WCl5 adsorbed on Ge(100)-(2×1), with one H on each dimer atom, coverage 0.78 per nm², intact; r²SCAN+rVV10; length of the shortest adsorbate-to-surface W-H bond: 1.90 Å; largest adsorption-induced change in W-Cl bond length: 0.051 Å
polar orthorhombic hafnium oxide (space group #29), complex of substitutional Sr on the Hf site and substitutional Sr on the Hf site (SrHf–SrHf), charge -1, spin 1/2, about C1 symmetry, nucleus: O with 1 O at 2.06 Å and 4 Hf at 2.14 to 2.29 Å, 2.06 Å from the atom with the most spin; DFT-HSE06 (remark: the electron may be partly the host's own); integrated p spin density inside the atomic PAW sphere: 0.297 electrons